Calculated properties

second intermediate in the aqueous cleavage of the Si-N bond of Si(NH2)3-N(SiH3)2 (a cluster model of silicon nitride) by acetic acid, 3 further explicit waters, etchant at 1 mol/L, associative path; at this point: adduct; B3LYP-D4/C-PCM; length of the Si–N bond to the leaving group: 1.758 Å; length of the new Si-O bond: 1.648 Å; ∠(new bond, bond to LG): 114 degrees
silver–cesium neutral-atom pair in isolation, lowest state found, referenced to the free atoms; scalar-relativistic LDA (remark: not checked against measurements); interatomic potential at 0.35 Å: 9374.8 eV; interatomic potential at 0.4 Å: 6527.2 eV; interatomic potential at 0.45 Å: 4723.3 eV; interatomic potential at 0.5 Å: 3493.9 eV; interatomic potential at 0.6 Å: 1966.5 eV; interatomic potential at 0.7 Å: 1145.1 eV
methylated amorphous SiO2 (a model of SiOCH), with 2.8 Si-CH3 and 1.4 OH per nm², reaction O-H* + Ru(EtCp)(dmpd) → O-Ru(dmpd)* + EtCpH (Ru(EtCp)(dmpd) = (2,4-dimethylpentadienyl)(ethylcyclopentadienyl)ruthenium), 1.45 nm² cell, gas at 10 Pa; transition-state theory on rev-vdW-DF2//r²SCAN+rVV10 (remark: this method missed its lab check on sticking probabilities; one patch of a glass that a learned potential made; the product can fall back, so it assumes a further step that takes 1 s; the slab may have a lower form; with estimated vibrations); log10 of the site-normalized net reaction rate in s⁻¹ at 150 °C, with competing channels neglected: -18.1; log10 of the site-normalized net reaction rate in s⁻¹ at 250 °C, with competing channels neglected: -17.0; log10 of the site-normalized net reaction rate in s⁻¹ at 350 °C, with competing channels neglected: -14.4; log10 of the site-normalized net reaction rate in s⁻¹ at 450 °C, with competing channels neglected: -12.4
SiCl3N(C(CH3)(NCH3))(CH3) adsorbed on Si-terminated IrSi(011) (axes b < a < c); r²SCAN+rVV10//rev-vdW-DF2 (remark: the same calculation in rev-vdW-DF2 missed its lab check on binding energies; a lower, chelated state may have been missed); harmonic-oscillator adsorption free energy at 10 Pa, 200 °C: -0.14 eV; harmonic-oscillator adsorption free energy at 10 Pa, 300 °C: 0.17 eV; harmonic-oscillator adsorption free energy at 10 Pa, 400 °C: 0.49 eV
HCOOH on the bare Y2O3(111) surface, bixbyite structure, coverage 0.52 per nm², reacted: split into CHO2 (on Y) and H (on O), 1 O-H bond opened; HSE06-D3//r²SCAN+rVV10 (remark: other products may be lower); adsorption energy of the reacted state relative to the gas-phase molecule (negative if exothermic): -3.43 eV
fluorine–silicon neutral-atom pair in isolation, lowest state found, referenced to the free atoms; scalar-relativistic CCSD(T) (remark: not checked against measurements); interatomic potential at 0.1 Å: 9482.9 eV; interatomic potential at 0.125 Å: 6661.2 eV; interatomic potential at 0.15 Å: 4928.7 eV; interatomic potential at 0.2 Å: 2965.5 eV; interatomic potential at 0.25 Å: 1897.1 eV; interatomic potential at 0.3 Å: 1256.9 eV
4H-SiC (P63mc), B on Si's site next to B on Si's site, 4H polytype, charge -1, spin 1/2, on the hexagonal site of Si and the hexagonal site of Si, about C1 symmetry, nucleus: C with 4 Si at 1.88 to 1.89 Å, 2.96 Å from the atom with the most spin; PBEsol on HSE06 geometries; isotropic HFCC for ¹³C: 11.0 MHz; ¹³C anisotropic hyperfine parameter b (A∥ = a + 2b): 4.09 MHz; integrated spin magnetization in the atom's Voronoi volume: 0.038 electrons
gas-phase dissociative ionization e⁻ + IrCp(py) → IrCp⁺ + pyridine + 2 e⁻, py: pyridine; PBE0-D3(BJ)//ωB97X-D3(BJ) (remark: not checked against measurements); thermochemical threshold Eth(0 K): 10.05 eV
zinc-blende SiGe (F-43m), Ga on Si's site next to a vacancy of Si, an ordered alloy, net spin 1 μB at charge -2 and 0 μB at charge -3; DD-r²SCAN (remark: the same atoms are lower as another defect; the pair isn't bound at some charges); ΔQ in the one-dimensional configuration coordinate diagram (-2/-3): 2.35 amu^½ Å; maximum atomic displacement between charge states -2 and -3: 0.12 Å
clean MgO(100) surface, intact adsorbed EtOH, areal coverage of 0.71 per square nanometer; r²SCAN on r²SCAN+rVV10 geometries; adsorbate-induced vacuum level shift relative to the adsorbate-free surface: -0.11 eV
an isolated pair of neutral V and Tc atoms, lowest electronic state found, spin-unrestricted; scalar-relativistic r²SCAN; twice the total spin projection (2S_z) at 0.25 Å: 0.00; twice the total spin projection (2S_z) at 0.3 Å: 2; twice the total spin projection (2S_z) at 0.35 Å: 2; twice the total spin projection (2S_z) at 0.4 Å: 2; twice the total spin projection (2S_z) at 0.6 Å: 2; twice the total spin projection (2S_z) at 0.7 Å: 0.00
reaction of adsorbed Zn(C2H5) with adsorbed RuF5 to form adsorbed Zn(C2H5)F and RuF4 on Ru(0001); RPBE//rev-vdW-DF2 (remark: further bonds break past the saddle); ETS − EIS, with the reactants adsorbed separately as the initial state: 0.35 eV